Computed values

With LDA, we obtain for wurtzite GaN with 25% Mg and 25% Ti on the cation sublattice (stress-free, one quasi-random Ga24Mg12Ti12N48 cell) (remark: the same calculation in HSE06 missed its lab check) a computed band gap (counting any defect levels) of 1.49 eV.
With PBEsol, we obtain for H interstitial migration in AlN (path: the lowest for long-range travel within one plane, charge +1) (remark: not checked against measurements) a migration barrier of 0.65 eV.
Calculations on an N atom (in C8H12HfNO2; bonded to 2 C and Hf) of the adsorbed product of the step O-Hf(C5H5)(NMe2)2* + HCOOH → O-Hf(C5H5)(NMe2)(O2CH)* + HNMe2 (earlier: HfCp(NMe2)3 binds at O-H and loses NMe2 as HNMe2) on α-cristobalite SiO2(101) surface with 4.9 single silanol groups per nm² (coverage 0.61 per nm²) with r²SCAN ΔSCF on r²SCAN+rVV10 geometries (remark: its lab check passed, but had no case like this; the product may have lower forms) yield a core-level N 1s binding energy (from the vacuum level of the adsorbate-free surface, calibrated to one measured line) of 403.18 eV.
With r²SCAN with HSE06 band edges, we obtain for As_{i} in zincblende BN (remark: a lower state may be missing; not converged with the cell's size; the guest may have taken a host atom's site) a zero phonon line (hole capture at charge 0) of 3.00 eV, a relaxation energy (hole capture at charge 0) of 1.85 eV and an emission width at 300 K (hole capture at charge 0) of 0.82 eV.
Calculations on the reaction Ir(C2H4)2Cp(g) + 125/12 O2(g) → Ir(s) + 9 CO2(g) + 11/3 H2(g) + 17/6 H2O(g) with CCSD(T) with measured sublimation enthalpies yield a reaction enthalpy at 298 K of -46.27 eV.
Calculations on the gas-phase dissociative ionization e⁻ + SeOCl2 → SeOCl⁺ + Cl + 2 e⁻ with r²SCAN-D4//ωB97X-D3(BJ) (remark: not checked against measurements) yield a thermochemical threshold energy at 0 K of 11.84 eV.
Calculations on the reaction Si3H8(g) + H* → SiH3* + Si2H6(g) (exchange with a surface group; the molecule's Si atom gives one of its own H atoms to the leaving group, and takes the surface's) at a surface Si atom on fully strained Si0.75Ge0.25(001)-(2×1) on the Si lattice, H-covered, in-plane strain −1.0% (2.36 nm² cell) with ωB97M-V//r²SCAN+rVV10 (remark: not checked against measurements; one random arrangement of the alloy) yield an adsorption energy before reaction (negative if bound) of -0.61 eV, a reaction energy (from the separated reactants to the separated products) of -0.27 eV, a reaction energy (from the separated reactants to the adsorbed products, before desorption) of -0.61 eV and a desorption energy of the gaseous product of 0.35 eV.
With RPBE//rev-vdW-DF2, we obtain for the dissociation step SiCl3N(CH3)2(a) → N(CH3)2(a) + SiCl3(a) on the Si-terminated C49-TiSi2(021) slab (bulk cell with a < c < b) (remark: not checked against measurements) a reaction energy (each species adsorbed separately) of -0.37 eV.
Calculations on one added water molecule (whole or as two hydroxyls) in amorphous In-Ga oxide (In:Ga = 2:1) (at a site beside a void where it rests at charge 0 as two hydroxyls, with O bonded to Ga at 1.91 Å, In at 2.25 Å, and O bonded to In at 2.09 Å, In at 2.13 Å) with r²SCAN (remark: a learned potential made the glass; not checked against measurements, and a related check on crystals missed; one site in one model) yield an energy as two hydroxyls less that as the whole molecule of -0.68 eV.
Calculations on gaseous AlOF2⁺ (triplet, cation of: difluorooxoaluminium) with ωB97X-D3(BJ) yield a Hirshfeld charge on the Al atom of 1.09 e, a Hirshfeld charge on the O atom of 0.34 e, a Hirshfeld charge on each F atom of -0.22 e, a Hirshfeld spin population on the Al atom of 0.05, a Hirshfeld spin population on the O atom of 1.93 and a Hirshfeld spin population on each F atom of 0.01.
With HSE06, we obtain for As on Ge's site in alpha-GeSe [Pnma] a distance from the As atom to its nearest neighbour, Se (charge +1) of 2.40 Å, a displacement of the As atom from the lattice site (charge +1) of 0.28 Å, a distance from the As atom to its nearest neighbour, Se (charge -1) of 2.43 Å and a displacement of the As atom from the lattice site (charge -1) of 0.85 Å.
Calculations on Mn_{Si} in zincblende Ge0.5Si0.5 (ordered model, neutral, 3 unpaired electrons) with HSE06 (partly with r²SCAN force constants) + T-matrix and Boltzmann transport (remark: the same calculation in r2SCAN missed its lab check; leaves out scattering by the defect's spin or reorientation; rough, as it's largely extrapolated to long waves; rough, as its electronic state depends on the k-points; the real, disordered material conducts heat much less well) yield a lattice thermal conductivity at 300 K (1e21 defects/cm³) of 9.35 W/(m K).
Calculations on the gas-phase dissociation Hf(OiPr)3⁻ → Hf(OiPr)2 + OiPr⁻ with ωB97M-V//ωB97X-D3(BJ) (remark: not checked against measurements) yield a dissociation energy at 0 K of 3.44 eV.
Calculations on the reaction SiH3CH3(g) → SiH2CH3* + H* (dissociative adsorption) at two neighbouring rebonded atoms at a step's foot (bare Si and bare Si) on rebonded SB steps on clean Si(001)-(2×1) (4.73 nm² cell) with rev-vdW-DF2//r²SCAN+rVV10 (remark: r2SCAN+rVV10 missed its lab check on barriers; a structure isn't fully relaxed; its electronic state is in doubt; the steps were kept buckled, though a level form with spins is lower in some methods) yield a reverse barrier of 1.88 eV.
Calculations on an In atom (bonded to 5 O at 2.05 to 2.23 Å) in InGaZnO4 (amorphous, low density, 5.24 g/cm³) (defect-free, quenched sample 2) with r²SCAN with semicore states (remark: such values missed their lab check, which had only other elements; a learned potential made the glass) yield a quadrupole coupling C_Q of ¹¹⁵In of 256 MHz.
With ωB97M-V/C-PCM//B3LYP-D4, we obtain for the H3O⁺-promoted hydrolysis of the Si–N bond of the Si3N4 model cluster Si(NH2)(OH)2-N(SiH3)2 in water (3 further explicit waters, etchant at 1 mol/L, associative path) (remark: this method missed its lab check) a Gibbs energy of the reactant complex relative to the separated reactants (25 °C) of -13.8 kJ/mol, a Gibbs energy of the first transition state relative to the separated reactants (Si-O forms, 25 °C) of 1.8 kJ/mol, a Gibbs energy of the first intermediate relative to the separated reactants (adduct, 25 °C) of -2.1 kJ/mol, a Gibbs energy of the second intermediate relative to the separated reactants (adduct, 25 °C) of 11.4 kJ/mol, a Gibbs energy of the third transition state relative to the separated reactants (H transfer, 25 °C) of 29.3 kJ/mol and a Gibbs energy of the third intermediate relative to the separated reactants (adduct, 25 °C) of -16.6 kJ/mol.